{"formula": "Ca4GeSe5", "sg": "I4", "xc": "r²SCAN+rVV10", "average volume per atom [Å³ per atom]": 25}
{"formula": "Nb2ON2F", "sg": "Cmmm", "xc": "GGA-PBEsol", "average volume per atom [Å³ per atom]": 12}
{"formula": "BaSr3Pd2O6", "sg": "Pmm2", "xc": "r²SCAN", "average volume per atom [Å³ per atom]": 16}
{"formula": "Li2Ba3Fe4As6", "sg": "Immm", "xc": "r²SCAN", "average volume per atom [Å³ per atom]": 22}
{"formula": "NiMn2GeO6", "sg": "R3", "xc": "r²SCAN+U", "average volume per atom [Å³ per atom]": 10}
{"formula": "MnFeSi4", "sg": "P4/mmm", "xc": "r²SCAN", "average volume per atom [Å³ per atom]": 13}
{"formula": "Cu2CdSiSe2S2", "sg": "C2", "xc": "r²SCAN", "average volume per atom [Å³ per atom]": 21}
{"formula": "GaCrVO4Cl", "sg": "C2/m", "xc": "r²SCAN+U", "average volume per atom [Å³ per atom]": 13}